Formula; Case; Theory; Remark; Result
(101) surface of α-cristobalite SiO2 with 4.9 Q³ silanols/nm²; band of the scissor of CH2 bonded to C and Si (one mode per cell) at the reacting site after the step O-H* + Si(nPr)(OMe)3 → O-Si(nPr)(OMe)2* + MeOH, computational cell 1.6 nm² in area; GGA-PBEsol; "such values missed their lab check in r2SCAN+rVV10; the product may have lower forms"; harm. freq. 1365 1/cm
(001) face of silicon (2×1 structure, rest of the surface covered with H); band of the symmetric B-H stretch of BH2 bonded to Ge and Si (one mode per cell) at the reacting site after the step B2H6(g) → BH3* + BH3(g) (at the two atoms of one dimer (bare Si and bare Ge)), computational cell 2.4 nm² in area; GGA-PBEsol; the product may have lower forms; harm. freq. 2467 1/cm
β-Si3N4(0001) with 6.0 Si-H and 6.0 NH per nm²; band of the N-H stretch of NH bonded to two Si (9 modes per cell), computational cell 1.5 nm² in area; GGA-PBEsol; such values missed their lab check in r2SCAN+rVV10; harmonic vibrational frequency (intensity-weighted average) 3455 1/cm
hydroxylated monoclinic HfO2(-111), with 2.3 terminal OH and 2.3 bridging OH per nm²; band of the symmetric C-H stretch of CH2 bonded to C and S (one mode per cell) at the reacting site after the step OH* + EtSH → SEt* + H2O, 1.3 nm² cell; r2SCAN+rVV10; "such values missed their lab check in r2SCAN+rVV10; the product may have lower forms"; "harm. freq. 3041 1/cm; anharmonic frequency (Morse estimate) 2912 1/cm; harmonic frequency of the deuterated isotopologue (D replacing H) 2212 1/cm"